r2SCAN+U gives monoclinic NiO6PtSr2 in P21/c, #14 a theoretical E_g (insulating spin channel) of 2.49 eV.